Calculated properties

With r2SCAN, we obtain for Sn on Ga's site with added H near the interface of amorphous Al2O3 on β-Ga2O3(-201) (2.3 Å into the β-Ga2O3 from interface 1) (remark: one site in one model; shallow levels aren't counted; its depth differs with its charge) a stable charge across the gap of β-Ga2O3 of 2 e.